Calculated properties

## a vacancy of Li at the 180° domain wall on (11-20) in R3c LiTaO3, the Y wall, charge -1, defect at (0.25, 0.25, 0.25) of the non-polar parent's rhombohedral cell, one defect per 81 Å² of wall
PBEsol on r²SCAN+rVV10 geometries results
remark: not checked against measurements; uncorrected for its images' field, which can attract the wall
binding energy between defect and domain wall, E_b > 0 for attraction: 0.058 eV
absolute domain-to-domain energy difference of the defect: 0.002 eV

## Mg_Ga at the 180° (21-30) domain wall in wurtzite GaN, stepped IDB* (a kink each 2½ cells), propagating through movement of those kinks, net defect charge -1, one defect in each 87 Å² of wall
PBEsol on r²SCAN+rVV10 geometries results
remark: not checked against measurements; uncorrected for its images' field, which can attract the wall
binding energy between defect and domain wall, E_b > 0 for attraction: 0.080 eV
absolute domain-to-domain energy difference of the defect: 0.000 eV

## B in place of Al paired with O in place of N at the 180° domain wall on (10-10) in wurtzite AlN, the zigzag inversion boundary IDB*, charge +1, defect at (0.333, 0.667, 0) and (-0.333, 0.333, 0) of the non-polar parent's cell, one defect per 93 Å² of wall
r²SCAN on r²SCAN+rVV10 geometries results
remark: not checked against measurements; uncorrected for its images' field, which can attract the wall
binding energy between defect and domain wall, E_b > 0 for attraction: 0.356 eV
absolute domain-to-domain energy difference of the defect: 0.000 eV

## (Al_Zr, V_O) defect pair at the 180° domain wall parallel to (100) in the polar orthorhombic Pca2₁ phase of ZrO2, tetragonal distortion in phase across the boundary, polar layers not offset, net charge +1, pair at nonpolar parent coordinates (0, 0, 0) and (0.25, -0.25, 0.25), O site of coordination number 3, 51 Å² of boundary per pair
r²SCAN+rVV10 results
remark: not checked against measurements; the defect partly reverses its neighbours; the wall slides freely from some places; the fixed cell favours places midway through a step; uncorrected for its images' field, which can attract the wall
binding energy between defect and domain wall, E_b > 0 for attraction: 0.222 eV